compound, space group, system, method, remark, ionization energy [eV], expt.
h-BN-type MgO(10-10) surface, -, 9.1 Å film, HSE06@PBE, -, 6.56, MgO (Fm-3m): ionisation energy 6.7 eV (MIES)
MoReS2Te2(110) surface, Imm2, 10.2 Å film, rev-vdW-DF2, -, 4.73, -
In2AlP2As(010) surface, Cm, 4.1 Å film, PBE0@PBE, -, 6.29, -
wurtzite BN(10-10) surface, -, 8.8 Å film, WC, -, 6.39, -
W2SSe3, Pmn21, "sheet, 1 layer", r²SCAN+rVV10, doubtful, 5.62, -
hexagonal La2O3(0001) surface, P-3m1, 18.6 Å film, PBEsol0, -, 6.89, -
γ-GaSe, R3m, "sheet, 1 layer", PBE+D3(BJ), -, 5.86, GaSe (phase not stated): ionisation energy 5.4 eV
Cd2Sn3O8(100) surface, C2/m, 10.6 Å film, DFT-PBEsol, -, 6.34, -
ordered Sc0.8Al0.2N(110) surface, I4/mmm, 4.5 Å film, DFT (LDA), -, 3.61, -
GdInN2, R-3m, "(11-20) surface, 3.5 Å film", DFT-r2SCAN, -, 3.66, -
Cd3SSeTe, Imm2, "(100) surface, 8.9 Å film", PBEsol+D3(BJ), -, 5.50, -
SnSi2Ge3(11-20) surface, P3m1, "6.2 Å film, hydrogen-capped", DFT (LDA), -, 4.58, -
YSc4N5, C2/m, "(100) surface, 14.1 Å film", DFT-PBE, -, 3.81, -
epsilon-InSe, P-6m2, "two-dimensional crystal, 3 layers", DFT (LDA), -, 5.69, -
ordered In0.25Ga0.75Se, Cm, "two-dimensional crystal, 2 layers", DFT (LDA), doubtful, 5.43, -
SnGe2N4(010) surface, P21/m, 6.4 Å film, DFT-PBEsol, -, 6.05, -